Simulation summary

Within GGA-PBEsol, LaPd4In2 (I4/mmm) is found to have a lowest optical-branch frequency at the BZ center (negative for an imaginary mode) of 68.36 cm⁻¹, a phonon-limited basal-plane resistivity at room temperature of 13.97 micro-ohm cm, a phonon-limited resistivity along the c axis at room temperature of 16.11 micro-ohm cm, a λ_e-ph of 0.314 and an electronic mean free path ℓ at room temperature of 9.702 nm.
Within LDA, MgGeP2 (I-42d) is found to have a formation energy from the elements of -0.31 eV per atom.
Within GGA-PBEsol, CaGeS2 (Pm) is found to have a theoretical density of 3.420 g/cc, a mean distance to the closest neighbouring atom of 2.563 Å, a lattice parameter a of 3.972 Å, a length of lattice vector b of 3.875 Å, a c-axis lattice parameter of 5.576 Å and a lattice parameter β (conventional cell) of 90.40 degrees.
W2PtNi (Pmm2) was studied in LDA, where its N(E) within ~0.2 eV of E_F equals 0.700 states/eV per atom and its avg. Fermi velocity v_F equals 3.699 10⁵ m/s.
hexagonal NbTe (niobium monotelluride) (P6̄m2) was studied in HSE06, where its volume equals 21.1 Å³ per atom.
Within r²SCAN, AlIn3Sn2S2 (C2) is found to have a formation energy from the elements of -0.34 eV per atom.
monoclinic In₃Ga₂P₄Sb (Cm) was studied in r²SCAN, where its m_e* equals 0.07 m_0.
tetragonal Zr₄NiPd (I422) was studied in GGA-PBEsol, where its bulk modulus K equals 133 GPa.